Calculated properties

Q: What does r²SCAN, initial state alone give for La2Zn3Ge6 (space group Cmcm) (element: Zn)?
A: The mean initial-state estimate of the Zn 2p3/2 binding energy is 1021.87 eV and the range of the initial-state estimates of Zn 2p3/2 over the sites is 0.02 eV.